Computed values

With r²SCAN, we obtain for Cu substituting for Co at the coincidence interface of Si-terminated CoSi2(111) with N-terminated wurtzite AlN(000-1) (one solute atom per 1.10 nm², matched at 9:13 surface cells, rotated by 13.9°, AlN strained by 0.7% and 0.7%) (remark: not checked against measurements; an idealized interface, with no sites tried inside the AlN; the conductor would break within itself first) a free-surface segregation energy from a substitutional site in bulk CoSi2 (negative if bound) (solute on the CoSi2 fracture surface) of -0.58 eV.
Calculations on a Si atom (bonded to 1 O at 1.65 Å, 2 N at 1.75 to 1.80 Å and 1 Si at 2.48 Å; 1.4 Å from the defect's centre; 3.8 Å into the amorphous Si4O5N2 from the interface) at an O vacancy (charge 0; 4.2 Å into the amorphous Si4O5N2 from the interface) in a stack of Si4O5N2 on Si(001) with r2SCAN ΔSCF on HSE06 geometries (remark: atoms' shifts narrowly missed their lab check; one small model of the interface; the frozen core made Si's shifts 12% too large in test molecules; includes this model's interface dipole) yield a core-level Si 2p binding-energy shift (relative to the mean line inside the Si without the defect) of 3.23 eV.